{"formula": "Ti₂CuAl", "sg": "P4/mmm, No. 123", "xc": "PET-OMAD-S (machine-learned potential)", "lowest zone-center optical phonon frequency (negative if imaginary) [cm-1]": 88.16}
{"formula": "WMoO₆", "sg": "P2₁, No. 4", "case": "+1.6% biaxial strain in the (001) plane", "xc": "PBEsol", "lowest zone-center optical phonon frequency (negative if imaginary) [cm-1]": 37.44}
{"formula": "MoSTe", "case": "sheet, +1.5% biaxial strain in its plane", "xc": "LDA", "lowest zone-center optical phonon frequency (negative if imaginary) [cm-1]": 162.9}
{"formula": "MoSSe", "sg": "P-6m2, No. 187", "case": "at 1 GPa", "xc": "GFN1-xTB (tight binding)", "remark": "doubtful: it relaxed to a cell whose proportions differ from the given one's by over 8%", "lowest zone-center optical phonon frequency (negative if imaginary) [cm-1]": 21.34}
{"formula": "CdZnTe₂", "sg": "P3m1, No. 156", "xc": "PBEsol", "lowest zone-center optical phonon frequency (negative if imaginary) [cm-1]": 34.28}
{"formula": "HfSTe", "case": "two-dimensional crystal", "xc": "PBEsol", "lowest zone-center optical phonon frequency (negative if imaginary) [cm-1]": 90.81}
{"formula": "YSc4InN6", "sg": "Cm", "xc": "r²SCAN", "lowest zone-center optical phonon frequency (negative if imaginary) [cm-1]": 122.1, "mean electronic dielectric constant ε∞": 8.773, "n_avg (long-wavelength limit, mean over directions)": 2.962}
{"formula": "tin(IV) sulfide", "sg": "Fd-3m, No. 227", "xc": "PET-OMat-S (machine-learned potential)", "lowest zone-center optical phonon frequency (negative if imaginary) [cm-1]": 65.72}
{"formula": "Li4Au2PbSn", "sg": "R3m", "xc": "MACE-MPA-0 (machine-learned potential)", "lowest zone-center optical phonon frequency (negative if imaginary) [cm-1]": 33.37}
{"formula": "SnSiO₄", "sg": "P2₁/c, No. 14", "xc": "PBEsol", "lowest zone-center optical phonon frequency (negative if imaginary) [cm-1]": 137.6, "mean electronic dielectric constant ε∞": 4.066, "n_avg (long-wavelength limit, mean over directions)": 2.017}
{"formula": "hexagonal indium(III) nitride", "case": "-1.5% uniaxial strain along [0001]", "xc": "PET-MAD-S 1.6 (machine-learned potential)", "lowest zone-center optical phonon frequency (negative if imaginary) [cm-1]": 88.73}
{"formula": "YSc2P3", "sg": "P4/mmm", "xc": "PET-MAD-S 1.6 (machine-learned potential)", "lowest zone-center optical phonon frequency (negative if imaginary) [cm-1]": 67.71}
{"formula": "NbRu", "sg": "P4/mmm", "xc": "PBEsol", "lowest zone-center optical phonon frequency (negative if imaginary) [cm-1]": 138.0}
{"formula": "rhombohedral barium titanium oxide", "case": "-2% biaxial strain in the (0001) plane", "experimental value": "unstrained BaTiO3 (P4mm): electronic permittivity = 5.8 (square of refractive index), size of the birefringence = 0.064 (single crystal, at 600 nm); unstrained BaTiO3 (perovskite, P4mm): refractive index = 2.4", "xc": "PBE", "lowest zone-center optical phonon frequency (negative if imaginary) [cm-1]": 159.2, "mean electronic dielectric constant ε∞": 5.731, "n_avg (long-wavelength limit, mean over directions)": 2.394, "Δn (ne − no)": -0.101}
{"formula": "2H-copper indium oxide", "xc": "r²SCAN", "lowest zone-center optical phonon frequency (negative if imaginary) [cm-1]": 37.27}
{"formula": "Bi2O3", "sg": "Fd-3m", "xc": "LDA", "lowest zone-center optical phonon frequency (negative if imaginary) [cm-1]": 45.39}
{"formula": "ZrTiSi2", "sg": "Pmmm", "xc": "PBEsol", "lowest zone-center optical phonon frequency (negative if imaginary) [cm-1]": 61.12}
{"formula": "BaSrZr₂O₆", "sg": "Amm2, No. 38", "xc": "PBEsol", "lowest zone-center optical phonon frequency (negative if imaginary) [cm-1]": -34.09}
{"formula": "β-lead(IV) oxide", "xc": "SevenNet-l3i5 (machine-learned potential)", "lowest zone-center optical phonon frequency (negative if imaginary) [cm-1]": 71.05}
{"formula": "BiTaSe₄", "sg": "Cmmm, No. 65", "xc": "MACE-MPA-0 (machine-learned potential)", "lowest zone-center optical phonon frequency (negative if imaginary) [cm-1]": -59.86}
{"formula": "Cd₃Se₂Te", "sg": "P3m1, No. 156", "case": "+2% biaxial strain in the (0001) plane", "xc": "MACE-MPA-0+D3(BJ) (machine-learned potential)", "lowest zone-center optical phonon frequency (negative if imaginary) [cm-1]": 25.67}
{"formula": "NbSF₂", "sg": "P4/mmm, No. 123", "case": "-4.5% biaxial strain in the (001) plane, other dimensions held", "xc": "PBEsol", "lowest zone-center optical phonon frequency (negative if imaginary) [cm-1]": 156.1}
{"formula": "La₃ScIn₄", "sg": "I4mm, No. 107", "xc": "SevenNet-0 (machine-learned potential)", "lowest zone-center optical phonon frequency (negative if imaginary) [cm-1]": 41.82}
{"formula": "zinc blende mercuric selenide", "case": "+1.5% biaxial strain in the (001) plane", "xc": "PBEsol", "lowest zone-center optical phonon frequency (negative if imaginary) [cm-1]": 119.1}
{"formula": "BaLiTeF", "sg": "P4/nmm", "xc": "PBEsol", "lowest zone-center optical phonon frequency (negative if imaginary) [cm-1]": 70.63, "mean electronic dielectric constant ε∞": 4.851, "n_avg (long-wavelength limit, mean over directions)": 2.203, "Δn (ne − no)": -0.164}
{"formula": "Ag2CoAl", "sg": "P4/mmm", "case": "at 6 GPa", "xc": "rev-vdW-DF2", "lowest zone-center optical phonon frequency (negative if imaginary) [cm-1]": 89.42}
{"formula": "Cd₂AsI", "sg": "P3m1, No. 156", "xc": "PBE+D3(BJ)", "lowest zone-center optical phonon frequency (negative if imaginary) [cm-1]": 26.89}
{"formula": "MgHgS₂", "sg": "R3m, No. 160", "case": "-2.4% uniaxial strain along [11-20], other dimensions held", "xc": "PBE+D3", "lowest zone-center optical phonon frequency (negative if imaginary) [cm-1]": 44.31}
{"formula": "AuScZn₂", "sg": "Fm-3m, No. 225", "xc": "r²SCAN", "lowest zone-center optical phonon frequency (negative if imaginary) [cm-1]": 112.3}
{"formula": "WZ indium(III) arsenide", "xc": "PBE", "lowest zone-center optical phonon frequency (negative if imaginary) [cm-1]": 39.93}
{"formula": "CuGaSSe", "sg": "Cc", "case": "-0.75% biaxial strain in the (001) plane", "xc": "PBE", "lowest zone-center optical phonon frequency (negative if imaginary) [cm-1]": 70.68}
{"formula": "palmierite-type strontium orthovanadate", "xc": "r²SCAN", "lowest zone-center optical phonon frequency (negative if imaginary) [cm-1]": -67.58, "mean electronic dielectric constant ε∞": 3.590, "n_avg (long-wavelength limit, mean over directions)": 1.895, "Δn (ne − no)": 0.012}